ScIrF6 [Fm-3m] / DFT (r2SCAN) / ρ 4.55 g/cm3 / formation energy with respect to competing phases 41 meV per atom / cohesive energy (E_coh) 4.91 eV/atom